At the r2SCAN+U level, Li2TlMnCl8 in P-1 shows a net spin moment of 0.3 μB per atom.